Calculated properties

- P63/mmc ScTe(10-10) on R-3m Bi2Se3(0001): r²SCAN+rVV10 shortest distance across 2.77 Å, interface dipole -1.06 eV
- AgNbO3/PbHf0.75Ge0.25O3 on AgNbO3(001): a dielectric-dependent hybrid + SOC (remark: this method failed a lab check: barrier for electrons) electron barrier from the first layer into the second 0.910 eV
- cubic ScF3(110)/tetragonal SnO2(110), fit 2: r²SCAN+rVV10 with HSE06 band edges valence offset (film less substrate) -2.97 eV, conduction offset (film less substrate) 2.97 eV
- InxAl1−xSb (x = 0.8125)/InSb heterojunction grown on InSb(001): HSE06 + SOC electron barrier from the first layer into the second -0.191 eV, hole barrier from the first layer into the second -0.0403 eV, calculated first layer's gap 0.309 eV, calculated second layer's gap 0.0771 eV
- Pbca HfO2(010) on F-43m ZnS(110): r²SCAN+rVV10 work of separation 1.30 J/m², shortest distance across 1.95 Å, interface dipole -0.355 eV
- L12 NbRh3(110)/trigonal BaMg2As2(0001) Schottky contact: r²SCAN+rVV10 with HSE06 band edges (remark: this method failed a lab check: a barrier's change between two metals on one substrate) electron barrier 0.594 eV, hole barrier 0.979 eV
- KNbO3/KTaO3 on KNbO3(001): a dielectric-dependent hybrid + SOC (remark: this method failed a lab check: barrier for electrons) electron barrier from the first layer into the second 0.661 eV
- amorphous Al0.7B0.3N1 on GaN: dielectric-dependent PBE0 (remark: a learned potential made the glass) calculated insulator gap 4.56 eV
- Pm-3m CsPbCl3(100) on Cmc21 BaMgF4(010), fit 2: r²SCAN+rVV10 with HSE06 band edges valence offset (film less substrate) 4.78 eV, conduction offset (film less substrate) -3.13 eV
- orthorhombic LiC(101)/cubic Ge(110) interface: r²SCAN+rVV10 work of separation 0.589 J/m², shortest distance across 1.99 Å, interface dipole -1.31 eV
- MoTeSe on HfNCl: r²SCAN+rVV10 with HSE06 band edges (remark: this method failed a lab check: barrier for holes) hole barrier from the lower sheet into the upper -1.72 eV
- orthorhombic Pt2Ge3(100)/half-Heusler YNiSb(110) interface: r²SCAN+rVV10 shortest distance across 2.38 Å, interface dipole 1.07 eV
- monolayer PtSTe stacked on monolayer MoSeS: HSE06 with r²SCAN's spin-orbit shift calculated lower sheet's gap 1.94 eV, calculated upper sheet's gap 1.23 eV
- I41md TaP(001) on Pn-3m Ag2O(100): r²SCAN+rVV10 shortest distance across 2.01 Å, interface dipole 0.296 eV
- monolayer PtTeS stacked on monolayer MoS2: r²SCAN+rVV10 with HSE06 band edges (remark: this method failed a lab check: barrier for holes) hole barrier from the lower sheet into the upper 0.224 eV
- P4/mmm NbRu(101) on I4/mmm Ca4Bi2O(001): r²SCAN+rVV10 (remark: this method failed a lab check: work of separation) work of separation 1.79 J/m²
- Ti2AlC on InAs(110): r²SCAN with HSE06 band edges (remark: this method failed a lab check: a barrier's change between two contacts on one III–V crystal; this method failed a lab check: a barrier's change between two nitrides or other such compounds on Si or Ge) electron barrier -0.754 eV, hole barrier 1.00 eV
- Cd2Sn2As3N in C2, (100) surface: DFT-r2SCAN surface energy 0.6 J/m²
- tetragonal SnO(001)/tetragonal Sr3Ti2O7(001): r²SCAN+rVV10 with HSE06 band edges valence offset (film less substrate) 0.611 eV, conduction offset (film less substrate) -2.60 eV
- cubic InP(100)/hexagonal MoTe2(0001) interface: r²SCAN+rVV10 work of separation 0.331 J/m², shortest distance across 3.16 Å, interface dipole 0.360 eV
- cubic ZnSe(110)/hexagonal SrTa4O11(11-20) interface: r²SCAN+rVV10 shortest distance across 1.88 Å
- In5P3S3 in Cm: r²SCAN+rVV10 calculated band gap 1.4 eV
- monolayer CdI2 stacked on monolayer MoxW1−xTe2 (x = 0.75): r²SCAN+rVV10 with HSE06 band edges (remark: this method failed a lab check: barrier for holes) hole barrier from the lower sheet into the upper 1.68 eV
- Pbca HfO2(010) on P-1 HfZrO4(001) [baddeleyite (001)]: r²SCAN+rVV10 with HSE06 band edges valence offset (film less substrate) -0.497 eV, conduction offset (film less substrate) 0.144 eV
- tetragonal AlGaAs2(100) [zincblende (110)]/cubic SrTiO3(110) interface: r²SCAN+rVV10 work of separation 1.71 J/m², shortest distance across 1.81 Å, interface dipole 1.31 eV
- monolayer WTeS stacked on monolayer WSSe: HSE06 with r²SCAN's spin-orbit shift calculated lower sheet's gap 1.90 eV, calculated upper sheet's gap 1.65 eV
- AlxGa1−xP (x = 0.75)/GaP heterojunction grown on AlP(001): HSE06 + SOC electron barrier from the first layer into the second 0.391 eV, hole barrier from the first layer into the second -0.473 eV, calculated first layer's gap 2.23 eV, calculated second layer's gap 2.15 eV
- β-(InxGa1−x)2O3 (x = 0.25)/β-Ga2O3 heterojunction grown on β-Al0.25In0.25Ga1.5O3(001): a dielectric-dependent hybrid + SOC electron barrier from the first layer into the second 0.273 eV, calculated first layer's gap 4.58 eV, calculated second layer's gap 4.90 eV
- bcc Li(100)/cubic VN(100) interface: r²SCAN+rVV10 work of separation 1.74 J/m², shortest distance across 1.89 Å, contact potential -0.681 eV
- Ag(111) bonded to Ta-terminated tungsten carbide-structured TaN(10−11): r²SCAN+rVV10 work of separation 2.95 J/m², work of adhesion (at most twice the metal's surface energy) 2.48 J/m², contact angle 0 degrees, spacing 2.46 Å
- cubic SiGe(110)/orthorhombic LaScO3(100): r²SCAN+rVV10 with HSE06 band edges valence offset (film less substrate) 3.97 eV, conduction offset (film less substrate) -0.862 eV
- antifluorite K2Te(111)/ε-GaSe(0001): r²SCAN+rVV10 with HSE06 band edges valence offset (film less substrate) 1.03 eV, conduction offset (film less substrate) 2.03 eV